[transition-state theory on r2SCAN+rVV10] bare Mo(110) slab, reaction Mo(CO)6 → Mo(CO)5* + CO* at a full inhibitor layer of iodoethane (bound by EtI → C2H5* + I*; 2.6 per nm²), less one molecule per cell,, 1.54 nm² cell, gas at 10 Pa (remark: not checked against measurements; from a constrained structure, not a true saddle; other bonds change too; the inhibitors move aside, over an unknown barrier; the rate leaves out the wait in a deeper state, so may be far too fast; the top is only an upper limit; the top may be a constrained point on the way into the layer; with estimated vibrations): log10 of the rate constant of the reverse reaction in s⁻¹ at 250 °C = -13.4, log10 of the reactive sticking coefficient at 250 °C = 0.0